## Cr3Fe3Si2B in P-62m
r2SCAN meta-GGA results
B0: 175 GPa